Calculated properties

compound, system, theory, remark, common logarithm of the pseudo-unimolecular rate constant in s⁻¹ at 200 °C with the co-reactant at 100 Pa, common logarithm of the pseudo-unimolecular rate constant in s⁻¹ at 300 °C with the co-reactant at 100 Pa, common logarithm of the pseudo-unimolecular rate constant in s⁻¹ at 400 °C with the co-reactant at 100 Pa
gas-phase reaction Si(OEt)4 + H2S → Si(OEt)3(SH) + EtOH, -, transition-state theory on r2SCAN-D4//PBE0-D3(BJ), not checked against measurements; the barrier from the reactants' complex may be much higher, -10.9, -8.7, -7.1
the gas-phase reaction WOCl4 + NH3 → WOCl3(NH2) + HCl, -, transition-state theory on CCSD(T)//PBE0-D3(BJ), not checked against measurements; the barrier from the reactants' complex may be much higher, -3.6, -2.5, -1.7
gas-phase reaction Ba(dmap)2 + H2O → Ba(OH)(dmap) + Hdmap, dmap: 1-dimethylamino-2-propoxo, transition-state theory on CCSD(T)//PBE0-D3(BJ), not checked against measurements; the saddle lies below the separated products; the reactants first form a complex; the barrier from the reactants' complex may be much higher, 5.2, 6.0, 6.7
gas-phase reaction GeH4 + H2S → GeH3(SH) + H2, -, transition-state theory on CCSD(T)//PBE0-D3(BJ), not checked against measurements; the barrier from the reactants' complex may be much higher, -22.0, -17.4, -14.1